{"compound": "pyrite-type ruthenium disulfide", "system": "neutral vacancy on the sulfur sublattice, Ru-rich case, periodic cell with 24 atoms", "method": "r²SCAN", "formation energy [eV]": 2.63}
{"compound": "zinc silicon nitride (ZnSiN₂)", "space_group": "P3m1", "system": "neutral vacancy on the zinc sublattice, 36 atoms per supercell, pure elements as reference", "method": "SevenNet-l3i5+D3(BJ) (machine-learned potential)", "formation energy [eV]": 3.57}
{"compound": "hafnium tantalum silicide (HfTaSi₂)", "space_group": "P4/mmm", "system": "neutral vacancy on the silicon sublattice (next to 4 Hf and 2 Ta), 32 atoms per supercell, pure elements as reference", "method": "MACE-MPA-0 (machine-learned potential)", "formation energy [eV]": 1.47}
{"compound": "L12 Ag3In", "space_group": "Pm-3m", "system": "neutral In vacancy, 32-atom cell, In-rich", "method": "LAK", "remark": "doubtful: it includes the strain energy of another functional's geometry", "formation energy [eV]": -0.75}
{"compound": "icosahedral boron arsenide (B₆As)", "system": "neutral oxygen interstitial defect, As-rich case, periodic cell with 56 atoms", "method": "revTPSS", "remark": "doubtful: it includes the strain energy of another functional's geometry", "formation energy [eV]": -1.06}
{"compound": "tantalum titanium boride (TaTiB₄)", "space_group": "P6/mmm", "system": "neutral vacancy on the titanium sublattice, 24 atoms per supercell, pure elements as reference", "method": "PBEsol", "formation energy [eV]": 3.96}
{"compound": "gallium aluminum phosphide (GaAlP₂)", "space_group": "Pmn2₁", "system": "neutral vacancy on the aluminum sublattice, 32 atoms per supercell, pure elements as reference", "method": "PBEsol", "remark": "doubtful: it includes the strain energy of another functional's geometry", "formation energy [eV]": 5.08}
{"compound": "PdPTe", "space_group": "Cm", "system": "neutral antisite tellurium on the palladium sublattice, 24 atoms per supercell, pure elements as reference", "method": "LDA", "formation energy [eV]": 1.20}
{"compound": "tungsten ruthenium iridium oxide (WRuIr₂O₈)", "space_group": "Cmmm", "system": "neutral vacancy on the iridium sublattice, 24 atoms per supercell, pure elements as reference", "method": "PET-OMAD-S (machine-learned potential)", "formation energy [eV]": 0.93}
{"compound": "cadmium mercury zinc sulfide (CdHgZn₆S₈)", "space_group": "P3m1", "system": "neutral vacancy on the sulfur sublattice (site 1 of 8), 48 atoms per supercell, pure elements as reference", "method": "PET-MAD-S 1.6 (machine-learned potential)", "formation energy [eV]": 2.29}
{"compound": "PtCuAl4", "space_group": "R-3m", "system": "neutral Cu interstitial, 24-atom cell, from the pure elements", "method": "AM05", "remark": "doubtful: it includes the strain energy of another functional's geometry", "formation energy [eV]": -0.42}
{"compound": "HfZrCN", "space_group": "Pmn21", "system": "neutral Zr-on-Hf antisite, 32-atom cell, from the pure elements", "method": "MACE-MPA-0 (machine-learned potential)", "formation energy [eV]": 0.25}
{"compound": "Sn₂Si₃C₄Ge", "space_group": "P3m1", "system": "neutral vacancy on the carbon sublattice (next to 3 Si and 1 Sn), 40 atoms per supercell, pure elements as reference", "method": "r²SCAN", "remark": "doubtful", "formation energy [eV]": 1.60}
{"compound": "indium gallium aluminum nitride (InGa₃Al₂N₆)", "space_group": "P3m1", "system": "neutral vacancy on the nitrogen sublattice (site 1 of 6), 36 atoms per supercell, pure elements as reference", "method": "PBEsol", "formation energy [eV]": 1.18}
{"compound": "MoSiC₂", "space_group": "P4̄m2", "system": "neutral antisite silicon on the molybdenum sublattice, 32 atoms per supercell, pure elements as reference", "method": "PBEsol", "formation energy [eV]": -1.67}
{"compound": "Zn₄Se₂STe", "space_group": "Pm", "system": "neutral sulfur self-interstitial, 32 atoms per supercell, pure elements as reference", "method": "PET-OMAD-S+D3(BJ) (machine-learned potential)", "formation energy [eV]": 1.17}